Formula  Space group  Case  Functional  Remark  Electron affinity [eV]
IrBa₃O₆  -  (010)-cut slab, thickness t ≈ 12 Å (ordered-cell indices), Se substitution at the outermost O sites  HSE  doubtful  4.42
InTe  -  ultrathin sheet  HSE  -  3.72
orthorhombic Ag₂K₂GeSe₄  Fddd, #70  (001) surface plane, 10.7 Å thick film  rSCAN  -  3.15
monoclinic Bi₂Te₂Se  P2₁/m, #11  (010) surface plane, 4.3 Å thick film  HSE  -  4.58
Co2V2O7  C2/m  (010) surface, 4.2 Å film  HSE  -  3.44
trigonal GaBP₂  P3m1, #156  (112̄0) surface plane, 8.7 Å thick film  MS0  -  4.13
trigonal Mg₂BaP₂O₈  P3̄, #147  (101̄1) surface plane, 8.0 Å thick film  HSE  -  1.40
trigonal Al₃InN₂P₂  P3m1, #156  (112̄0) surface plane, 3.5 Å thick film  r²SCAN  -  3.69
monoclinic NiC₄N₂H₈O₄  C2/m, #12  ultrathin sheet, 1 layer thick  r²SCAN  -  2.74
Mg₂SeI₂  -  Cl substituting for Se (ClSe) in a sheet, on 1 of 9 sublattice sites  HSE  -  3.13
monoclinic AgIBr₂  C2/m, #12  (100) surface plane, 3.7 Å thick film  rMGGAC  -  4.30
hexagonal HCoOCl  P6₃mc, #186  (112̄0) surface plane, 8.2 Å thick film  GGA-PBEsol  -  5.30
orthorhombic Li₂FrAs  Pmmn, #59  (010) surface plane, 7.0 Å thick film  HSE  -  1.86
rhombohedral KO₃Br  R3m, #160  (112̄0) surface plane, 11.9 Å thick film  LDA  -  3.37
monoclinic NbO₂  P2₁/c, #14  (001) surface plane, 5.1 Å thick film  HSE  doubtful: this k-mesh is coarse for a metal  4.06
trigonal Al₂Mg₂S₃Te₂  P3̄m1, #164  ultrathin sheet, 1 layer thick  SCAN+rVV10  -  2.71